DFT results

At the RPBE//rev-vdW-DF2 level, the reaction CH3CH(CH3)OH* → CH3C(CH3)OH* + H* on Ru(0001) precovered with 1.3 cod per nm² (1.59 nm² cell, cod: 1,5-cyclooctadiene) (remark: the reactant is unbound in this method, so this means little) shows a forward activation barrier from the adsorbed reactant of 1.14 eV.
According to rev-vdW-DF2, the reaction Rh(CH2CHCHCH2)(Cp)* → Rh(CH2CHCHCH2)* + (Cp)* on Rh(211) precovered with 7.3 CO per nm² (periodic surface cell of 1.78 square nanometres) (remark: this method missed its lab check on clean surfaces' barriers; DFT didn't follow the whole path) has a forward activation barrier from the adsorbed reactant of 1.77 eV and a transition-state level on the energy profile, with the gas-phase reactant as zero of -1.34 eV.
At the r2SCAN+rVV10//rev-vdW-DF2 level, the reaction Ir(cod)(Cp)* → Ir(Cp)* + cod* on Ir(111) precovered with 7.4 O per nm² (1.61 nm² cell, cod: 1,5-cyclooctadiene) (remark: the same calculation in rev-vdW-DF2 missed its lab check on clean surfaces' barriers; DFT didn't follow the whole path) shows a forward activation barrier from the adsorbed reactant of 1.57 eV.
At the rev-vdW-DF2 level, the surface reaction MoOCl4_ads → MoOCl3_ads + Cl_ads on Mo(321) with 16.2 × 10¹⁴ cm⁻² of preadsorbed B (periodic surface cell of 1.11 square nanometres) (remark: this method missed its lab check on clean surfaces' barriers; it may split as it lands; the search may have missed a lower arrangement of the layer) shows a forward activation barrier from the adsorbed reactant of 0.00 eV.